DFT results

harmonic transition-state theory on optB88-vdW//rev-vdW-DF2 run on reaction Cu(cyclo[CH2CH2CHCHCH2CHCHCH])(hfac)* → Cu(hfac)* + cyclo[CH2CH2CHCHCH2CHCHCH]* on Cu(111), hfac: hexafluoroacetylacetonate (remark: the same calculation in rev-vdW-DF2 missed its lab check on barriers; no saddle, as the path falls straight to the products) finished: log10 of the forward rate constant in s⁻¹ (200 °C) = 10.5, log10 of the forward rate constant in s⁻¹ (300 °C) = 11.0, log10 of the forward rate constant in s⁻¹ (400 °C) = 11.3, log10 of the backward rate constant in s⁻¹ (300 °C, per site at unit coverages) = 13.1
r²SCAN with a full core hole run on Ga2O3 (amorphous), O atom (neighbours Ga at 1.97 Å (which has 4 O), Ga at 2.00 Å (5 O), Ga at 2.03 Å (5 O), Ga at 2.24 Å (5 O)), defect-free, quenched sample 2, 1 eV broadening, energy scale calibrated to ZnO's measured peak (remark: such values missed their lab check; a learned potential made the glass) finished: onset of the O K-edge absorption (where the cross-section reaches 0.25 Mb) = 532.68 eV, centroid of the O K-edge absorption (over 528 to 548 eV) = 538.71 eV, peak energy of the O K-edge absorption (1st of 4 peaks) = 534.0 eV, peak energy of the O K-edge absorption (2nd of 4 peaks) = 536.2 eV, peak energy of the O K-edge absorption (3rd of 4 peaks) = 538.4 eV, peak energy of the O K-edge absorption (4th of 4 peaks) = 540.9 eV
ωB97M-V//PBE0-D3(BJ) run on the gas-phase reaction TiBr4 + H2 → TiHBr3 + HBr (remark: not checked against measurements) finished: reaction enthalpy at 298 K = 151.7 kJ/mol, Gibbs energy of reaction at 298 K and 1 bar = 138 kJ/mol, Gibbs energy of reaction at 500 K and 1 bar = 128 kJ/mol, Gibbs energy of reaction at 700 K and 1 bar = 118 kJ/mol
RPBE on rescaled PBEsol geometries run on hexagonal Ru (30-31) surface (P6_3/mmc, #194), unreconstructed, terrace ending in a close pair of planes, vicinal to (10-10), second lowest-energy edge termination in PBEsol, whose least coordinated atom is Ru with 6 neighbours (remark: not checked against measurements) finished: work function = 4.30 eV [expt.: Ru (hcp, P63/mmc): work function 4.71 eV (298 K)]